First-principles data

When Ti₂ZrMoSe₃S₅ (#8) is calculated with r²SCAN (remark: doubtful: it includes the strain energy of another functional's geometry), the energy of mixing from Ti2ZrMoSe8 and Ti2ZrMoS8 in the C2/m structure is -1.048 meV/atom.